DFT results

[HSE06] Al₂O₃ on (0001)-oriented GaN, Ga atom (bonded to 1 H at 1.76 Å and 4 N at 1.99 to 2.03 Å; bonded to the added H; 1.6 Å into the GaN from the interface at the N face (000-1) of GaN) at interstitial H (charge -1; 2.2 Å into the GaN from the interface at the N face (000-1) of GaN) in a stack (remark: one small model of the interface; the glass has partly ordered): q_IAO(Ga) in the ground state = 0.82 e
[HSE06] HfO₂ on InGa₃Zn₂O₈ (both amorphous), Ga atom (bonded to 3 O at 1.82 to 1.84 Å and 1 N at 1.86 Å; bonded to the added N; 6.8 Å into the amorphous InGa3Zn2O8 from the interface) at an O vacancy with added N (charge -1; 6.2 Å into the amorphous InGa3Zn2O8 from the interface) in a stack (remark: one small model of the interface; includes a wider rearrangement of the stack): q_IAO(Ga) in the ground state = 0.95 e
[HSE06] Si3N4 on the polar faces of GaN, Ga atom (bonded to 3 N at 1.98 to 2.01 Å and 1 Si at 2.52 Å; 0.0 Å from the defect's centre; 0.5 Å into the GaN from the interface at the Ga face (0001) of GaN) at a Ga dangling bond (backed by three N) (charge -1; 0.5 Å into the GaN from the interface at the Ga face (0001) of GaN) in a stack (remark: one small model of the interface; the defect has rebonded away from its first site): q_IAO(Ga) in the ground state = 0.56 e
[HSE06] a-SiO₂/β-Ga₂O₃(010), Ga atom (bonded to 6 O at 1.93 to 2.18 Å; 5.4 Å into the β-Ga2O3 from the interface) in a stack (remark: one small model of the interface): q_IAO(Ga) in the ground state = 1.13 e
[HSE06] fully strained Al₀.₂₅Ga₀.₇₅N epilayer on GaN(0001), Ga atom (bonded to 3 N at 1.88 Å; 2.0 Å from the defect's centre; 3.5 Å into the GaN from the interface at the N face (000-1) of GaN) at interstitial H (charge +1; 5.4 Å into the GaN from the interface at the N face (000-1) of GaN) in a stack (remark: one small model of the interface; the alloy is an ordered stand-in): q_IAO(Ga) in the ground state = 0.86 e
[HSE06] fully strained In₀.₅Ga₀.₅As epilayer on InP(001), Ga atom (bonded to 4 As at 2.49 Å; 8.1 Å into the In0.5Ga0.5As from the interface) in a stack (remark: one small model of the interface; the alloy is an ordered stand-in): q_IAO(Ga) in the ground state = 0.11 e
[HSE06] SiO₂/GaN (polar faces), Ga atom (bonded to 3 N at 1.93 to 1.94 Å and 1 O at 1.94 Å; 0.9 Å into the GaN from the interface at the Ga face (0001) of GaN) in a stack (remark: one small model of the interface): q_IAO(Ga) in the ground state = 0.96 e